Simulation summary

crystal; space group; case; theory; remark; result
RaMnN3; Cmcm, No. 63; -; DFT-PBEsol; -; electronic density of states near the Fermi level (within about 0.4 eV) 0.437 states/eV per atom
Nb2VC2; -; film, in (001) orientation,, about 11 Å thick (on the ordered crystal's own axes), with Cr for the outermost V; MS-B86bl; -; total magnetic moment per atom 0.30 μB/atom
LaIr4Ge6; I-42m, No. 121; -; optB88-vdW; doubtful: it includes the strain energy of another functional's geometry; ΔHf -0.36 eV per atom
Na2Tl6TeBr7; Imm2, No. 44; close pair; DFT-r2SCAN; doubtful; E(pair) − E(isolated defects) -0.657 eV
YPdAl5; P4/mmm, No. 123; neutral Pd monovacancy, 28-atom cell, from the pure elements; MACE-MPA-0 (machine-learned potential); -; formation enthalpy 2.99 eV
orthorhombic perovskite KNbO3; -; Ge-for-Nb substitution, 1 in 8; DFT (LDA); doubtful: the moment doesn't fit the electron count, so bands are partly filled on this k-mesh; "total spin magnetic moment of the cell 0.527 Bohr magnetons; max. atomic spin moment ms 0.060 Bohr magnetons"
TaNb7P8; Cmm2, No. 35; -; WC; -; electronic density of states near the Fermi level (within about 0.4 eV) 0.256 states/eV per atom
Co5Pt6Cu; -; (010) film, about 11 Å thick ({110} on the underlying tetragonal axes), with Ir for the outermost Co; DFT-PBEsol; -; total magnetic moment per atom 0.59 μB/atom
Ti2AlC; R3m, No. 160; (11-20) surface plane, 6.1 Å film; DFT-r2SCAN; -; vacuum work function 3.15 eV
Fe3Ni2; Pmna, No. 53; (1 0 0) surface plane, 8.0 Å film; DFT-r2SCAN; -; "electronic density of states near the Fermi level (within about 0.2 eV) 0.873 states/eV per atom; electron spin polarization in an energy window around EF -68.46 %; max. atomic spin moment ms 3.048 Bohr magnetons"
FeCu3O6; Cmmm, No. 65; F-for-O substitution (4-fold site), 1 in 18; DFT-PBEsol; "not the ground state; doubtful"; substitution energy -1.31 eV
Sr2CaPt6PdB2; C2/m, No. 12; -; DFT-PBEsol; -; electronic density of states near the Fermi level (within about 0.4 eV) 0.242 states/eV per atom
YB; R-3m, No. 166; neutral Y monovacancy, 28-atom cell; DFT-PBEsol; -; electronic density of states near the Fermi level (within about 0.4 eV) 0.682 states/eV per atom
Mg6YAg4; P-6m2; Ca substituting for Mg (4-fold site), 1 in 18; DFT-r2SCAN; -; electronic density of states near the Fermi level (within about 0.4 eV) 0.427 states/eV per atom
MAX-phase Ti2GaN; -; Ta-for-Ti substitution, 1 in 16; DFT-HSE06; -; substitution energy 1.06 eV
Ge2SeTe; Pmc2_1, No. 26; ultrathin sheet, 2 layers; DFT (LDA); doubtful: the cells may differ in a second way, such as a distortion that only some of them made, so their differences needn't come from the stated change; theoretical lowest direct bandgap 0.623 eV